First-principles data

[MACE-MPA-0 (machine-learned potential)] YbAuIn2 [Cmcm, #63], (001) facet, film 15.0 angstroms in thickness: E_surf = 0.81 J/m^2
[MACE-MPA-0 (machine-learned potential)] CrNi4 [I4/m, #87] (remark: without LO-TO splitting): top zone-centre optical mode = 247 1/cm
[HSE] ordered LiSn0.5Ge0.5S2 [Cm, #8], Bi-on-Sn substitution, site fraction 1/4: calculated maximum gap around the Fermi energy = 1.406 eV, calculated ε(lowest unoccupied) − ε(highest occupied) = 0.000 eV
[GGA-PBEsol] Y4SiGeS2 [I-4m2], Bi substituting for Ge, 1 in 4: N(E) within ~0.4 eV of EF = 0.221 states/eV per atom
[N12-SX] hexagonal BaTiO3 [P63/mmc], H substituting for O (site 1 of 2), 1 in 18: calculated maximum gap around the Fermi energy = 3.164 eV, calculated ε(lowest unoccupied) − ε(highest occupied) = 0.000 eV, net spin magnetisation per cell = 0.979 μ_B, maximum local spin moment = 0.253 μ_B; vs experiment: undoped BaTiO3 (tetragonal, P4mm): band gap 3.3 eV
[PBEsol+DMFT] VP4 [C2/c]: largest long-lived d-shell local moment in the paramagnetic state = 0.620 μ_B, instantaneous d-shell moment (maximum over sites) = 1.966 μ_B, mass enhancement factor = 1.636
[r²SCAN] Hf2Nb2CN3 [P2/m, #10], (110) facet, film 13.3 angstroms in thickness: vacuum work function = 3.70 eV
[r²SCAN] Ga7AlN5As3 [P3m1, #156], Pb-on-Ga substitution (next to 1 N), site fraction 1/14: substitution energy E_sub = 3.81 eV